Simulation summary

Formula & Symmetry & Functional & Result \\
\hline
MgPtPdSi & No. 47 & MACE-MPA-0 (machine-learned potential) & isotropic shear modulus μ (Hill approximation) 47.10 GPa; E$_{Hill}$ 127.7 GPa; VRH Poisson's ratio 0.356; aggregate compressional wave velocity V$_P$ 4.573 km/s; speed of sound (shear waves, polycrystal) 2.163 km/s; Debye temperature (elastic) 296.5 K \\
CaMg$_2$NSb & No. 123 & DFT (PBEsol) & isotropic shear modulus μ (Hill approximation) 58.78 GPa; E$_{Hill}$ 139.2 GPa; single-crystal elastic constant C11 138.1 GPa; single-crystal elastic constant C12 61.55 GPa; single-crystal elastic constant C13 28.67 GPa; single-crystal elastic constant C33 148.7 GPa \\
LaAu$_2$Ag$_2$ & No. 139 & PET-OMat-S (machine-learned potential) & isotropic shear modulus μ (Hill approximation) 13.04 GPa; E$_{Hill}$ 37.09 GPa; single-crystal elastic constant C11 83.90 GPa; single-crystal elastic constant C12 82.06 GPa; single-crystal elastic constant C13 65.76 GPa; single-crystal elastic constant C33 123.0 GPa \\
Mn$_2$InGa & No. 123 & PET-OMat-S (machine-learned potential) & isotropic shear modulus μ (Hill approximation) 51.88 GPa; E$_{Hill}$ 129.2 GPa; single-crystal elastic constant C11 177.0 GPa; single-crystal elastic constant C12 41.11 GPa; single-crystal elastic constant C13 54.12 GPa; single-crystal elastic constant C33 116.6 GPa \\